DFT results

With HISS, we obtain for a near-interface V_O for SiO2 on polar 4H-SiC faces, model 3 (0.8 Å into the amorphous SiO2 from interface 1, the Si face, (0001), of 4H-SiC against SiO2) (remark: one site in one model; one charge is only metastable; the same calculation in HSE06 missed its lab check) an E(+1/0) − EV in terms of the 4H-SiC valence band edge of -0.85 eV.